{"compound": "half-Heusler ZrPdSn", "system": "-1.5% biaxial strain parallel to (111)", "method": "GGA-PBEsol", "total energy per atom referenced to zero strain [meV/atom]": 7.477, "mean biaxial stress (tension positive) [GPa]": -3.821}
{"compound": "MnNbBi2", "space_group": "P-3m1, trigonal", "method": "PET-OMat-S (machine-learned potential)", "heat of formation [eV/atom]": 0.35}
{"compound": "ordered WSe1.25Te0.75", "space_group": "Cm, monoclinic", "system": "+0.8% biaxial strain parallel to (100)", "method": "PBE+D3(BJ)", "a-axis length [Å]": 27.03, "cell parameter along the b axis [Å]": 3.389, "length of lattice vector c [Å]": 5.847, "mass density [g/cm3]": 9.573, "average nearest-neighbor distance ⟨dNN⟩ [Å]": 2.587, "shortest W nearest-neighbour distance [Å]": 2.538}
{"compound": "Mn2FeCo", "space_group": "Pmmm, orthorhombic", "system": "+0.5% biaxial strain parallel to (001)", "method": "r²SCAN", "net magnetic moment μ [μB/atom]": 1.71}